Calculated properties

zinc-blende CdSe in F-43m was studied in r2SCAN, where its density equals 5.51 g/cm³ and its cohesive energy equals 2.56 eV/atom. Experimentally, CdSe (F-43m) has a density of 5.74 g/cm³ (zincblende, 300 K). Experimentally, CdSe (P63mc) has a cohesive energy of 108.8 kcal/mol (atomization energy per formula unit).

ordered Sb2Se1.5S1.5 in Pmc21 was studied in r2SCAN+rVV10, where its density equals 5.26 g/cm³, its energy above competing phases equals 7 meV/atom and its cohesive energy equals 3.15 eV/atom.

mercury zinc sulfide (HgZn2S3) in Fdd2 was studied in r2SCAN+rVV10, where its density equals 5.59 g/cm³, its energy above competing phases equals 22 meV/atom and its cohesive energy equals 2.93 eV/atom.

ordered MoTe0.5Se1.5 in P3m1 was studied in r2SCAN+rVV10, where its density equals 7.06 g/cm³, its energy above competing phases equals 21 meV/atom and its cohesive energy equals 4.39 eV/atom.

zirconium aluminum carbide (ZrAl4C4) in P-3m1 was studied in r2SCAN, where its density equals 3.86 g/cm³, its energy above competing phases equals 18 meV/atom, its cohesive energy equals 6.01 eV/atom and its states at Fermi level equals 0.14 per eV per atom.

scheelite WCaO4 was studied in r2SCAN, where its density equals 6.13 g/cm³, its energy above competing phases equals -135 meV/atom and its cohesive energy equals 6.44 eV/atom. As measured, it has a density of 6 g/cm³ (scheelite, specific gravity of mineral).

Within PBEsol, intermetallic Sm2Co2Ga in Immm is found to have a density of 8.89 g/cm³, an energy above competing phases of 10 meV/atom and a states at Fermi level of 0.93 per eV per atom.

Cr2HgSe3S in Imm2 was studied in r2SCAN, where its density equals 6.23 g/cm³, its energy above competing phases equals 9 meV/atom and its cohesive energy equals 3.30 eV/atom.

Within r2SCAN, intermetallic Sc5Al in P21/m is found to have a density of 3.05 g/cm³, an energy above competing phases of 25 meV/atom, a cohesive energy of 4.13 eV/atom and a states at Fermi level of 0.98 per eV per atom.

alpha′-V2NaO5 was studied in r2SCAN+U, where its density equals 3.49 g/cm³ and its energy above competing phases equals -4 meV/atom. Measurements on V2NaO5 (α', Pmn21) find a density of 3.47 g/cm³ (X-ray density from lattice constants).

calcium iridium phosphide (Ca5Ir19P12) in P-62m was studied in r2SCAN, where its density equals 12.88 g/cm³, its energy above competing phases equals -10 meV/atom, its cohesive energy equals 5.98 eV/atom and its states at Fermi level equals 0.34 per eV per atom.

barium iridium oxide (BaIrO3) in C2/c was studied in r2SCAN, where its density equals 9.15 g/cm³, its energy above competing phases equals 36 meV/atom, its cohesive energy equals 5.33 eV/atom and its states at Fermi level equals 0.40 per eV per atom. In the lab, it shows a density of 9.17 g/cm³ (6H, crystallographic density).

C6H5N3 in P21/c was studied in r2SCAN, where its density equals 1.25 g/cm³, its energy above competing phases equals 175 meV/atom and its cohesive energy equals 5.12 eV/atom.

ordered Mg0.5Hg0.5Te in I-42d was studied in r2SCAN, where its density equals 5.76 g/cm³, its energy above competing phases equals 14 meV/atom and its cohesive energy equals 2.29 eV/atom.

Within r2SCAN, MnRh4Sn6 in I-42m is found to have a density of 8.63 g/cm³, an energy above competing phases of 64 meV/atom, a cohesive energy of 4.43 eV/atom and a states at Fermi level of 0.26 per eV per atom.

Within r2SCAN, sodium calcium nickel hydride (NaCaNiH6) in F-43m is found to have a density of 2.54 g/cm³, an energy above competing phases of 19 meV/atom, a cohesive energy of 2.80 eV/atom and a states at Fermi level of 0.16 per eV per atom.